Computed values

[GGA-PBEsol] hexagonal yttrium orthoaluminate: a-axis length = 3.446 angstrom, c-axis length = 11.352 angstrom [measured: a = 3.68, c = 10.52 Å ((1,0)-type)]